DFT results

A Zn atom (bonded to 4 O at 1.97 to 2.12 Å) in InGaZnO4 in a low-density amorphous state at 5.24 g/cm³ (melt-quench model no. 6, without defects) was studied in LAK on r²SCAN geometries (remark: such values missed their lab check; a learned potential made the glass), where its ⁶⁷Zn quadrupole coupling constant (C_Q) equals 34.0 MHz.